formula & case & method & remark & result \\
\hline
the reaction SiHF* → SiF* + H* on Mo(321) & - & rev-vdW-DF2 & this method missed its lab check & activation barrier from the adsorbed reactant 0.03 eV \\
scission of surface-bound Si(CH3)2 into surface-bound SiCH3 and CH3 on Ru(0001) & - & optB88-vdW//rev-vdW-DF2 & the same calculation in rev-vdW-DF2 missed its lab check & activation barrier from the adsorbed reactant 0.21 eV \\
WI$_2$* → WI* + I* on W(110) & - & RPBE//rev-vdW-DF2 & a bond is so stretched that an adsorbate may be little more than its pieces; the path may not begin at the reactant's pose & activation barrier from the adsorbed reactant 0.37 eV \\
the reaction Ti(HBr)NBr2* → TiNBr2* + HBr* on N/Ti-terminated TiN(100) & - & r2SCAN+rVV10//rev-vdW-DF2 & the same calculation in rev-vdW-DF2 missed its lab check; a bond is so stretched that an adsorbate may be little more than its pieces; freeing the products takes more than this barrier; a reactant or product has no intact minimum & activation barrier from the adsorbed reactant 0.05 eV \\
P2* → 2 P* on Al/Rh-terminated RhAl(110) & - & r2SCAN+rVV10//rev-vdW-DF2 & the same calculation in rev-vdW-DF2 missed its lab check; an adsorbate's atoms are at most weakly bonded to each other & activation barrier from the adsorbed reactant 0.79 eV \\
acetylacetonate release IrO(acac)* → IrO* + acac* on iridium (111) & acac: acetylacetonate & r2SCAN+rVV10//rev-vdW-DF2 & the same calculation in rev-vdW-DF2 missed its lab check; DFT didn't follow the whole path; the saddle is mainly another motion than the bond's breaking & activation barrier from the adsorbed reactant 0.53 eV \\
the reaction Rh(C2H4)2(acac)* → Rh(C2H4)2* + acac* on Rh(111) & acac: acetylacetonate & RPBE//rev-vdW-DF2 & it probably has a faster way to split; the reactant is unbound in this method, so this means little & activation barrier from the adsorbed reactant 0.38 eV \\
breakup of surface-bound SiF$_2$CH$_3$ into surface-bound SiFCH$_3$ and F fragments on (021)-oriented, Si-terminated C49 TiSi$_2$ (crystal axes chosen so that a < c < b) & - & rev-vdW-DF2 & this method missed its lab check & activation barrier from the adsorbed reactant 0.76 eV \\
surface reaction SiIN(CH$_3$)$_2$_ads → N(CH$_3$)$_2$_ads + SiI_ads on NbSi$_2$(10$\bar{1}$2), Si termination & - & optB88-vdW//rev-vdW-DF2 & the same calculation in rev-vdW-DF2 missed its lab check & activation barrier from the adsorbed reactant 0.39 eV \\
surface dissociation step HCHO* + * → CH$_2$* + O* on Al/Ir-terminated IrAl(110) & - & rev-vdW-DF2 & this method missed its lab check & activation barrier from the adsorbed reactant 0.46 eV; energy of the transition state relative to the gas-phase reactant -0.90 eV \\
reaction N2* → 2 N* on Si-terminated tetragonal MoSi2(112) precovered with 16.9 Si per nm² & supercell area of 1.24 nm² & rev-vdW-DF2 & this method missed its lab check on clean surfaces' barriers; the surface itself rearranges; the layer rearranges into a lower form than its reference; the layer has a lower arrangement that the search missed; counts from the reactant's rearranged layer & activation barrier from the adsorbed reactant 0.58 eV; reverse activation barrier from the separately adsorbed products 1.94 eV \\
the reaction C2H6* → 2 CH3* on Al-terminated θ-CuAl2(001) & - & RPBE//rev-vdW-DF2 & - & activation barrier from the adsorbed reactant 2.96 eV; energy of the transition state relative to the gas-phase reactant 3.04 eV \\